Simulation summary

With HSE12s, we obtain for orthorhombic NiAgCuAl (space group Pmmm, No. 47) a theoretical band gap of 0.00 eV.

With r2SCAN, we obtain for tetragonal BaCu2O4 (space group I41/a, No. 88) (remark: doubtful) a hole mass (harmonic mean over directions) of 4.342 m_e.

Calculations on monoclinic In2BiSb (space group P21/m, No. 11) ((100) plane strained biaxially by +1.5%) with PBEsol yield a volume of 28.4 Å³/atom.

With MS0, we obtain for BeCu2TiSe4 (space group I-42m) a theoretical band gap of 0.77 eV.

With PBEsol, we obtain for MgGa2SnN4 (space group Fmm2) a median energy of the optical transitions of 6.282 eV.

With r2SCAN, we obtain for orthorhombic Sc10Sb3As5Te2 (space group Amm2, No. 38) a volume of 23.1 Å³/atom.

With HSE06, we obtain for tetragonal KNa2VSe4 (space group I-42m, No. 121) a lattice constant a of 7.471 Å, a lattice constant c of 8.565 Å, a density of 3.140 g/cm³ and a mean distance to the nearest neighbour of 2.582 Å.

With PBEsol+U, we obtain for Rb2AuCuSe2 (space group C2/m) a theoretical band gap of 1.75 eV.